Computed values

Within HSE06@PBE, ordered Ge<sub>1.5</sub>Si<sub>1.5</sub>N<sub>4</sub> [C2, #5] is found to have a calculated band gap of 4.49 eV.
Ga<sub>3</sub>Al<sub>3</sub>P<sub>4</sub>As<sub>2</sub> [Pmm2, #25] was studied in LDA, where its hole mass (harmonic mean over directions) equals 0.243 m_e.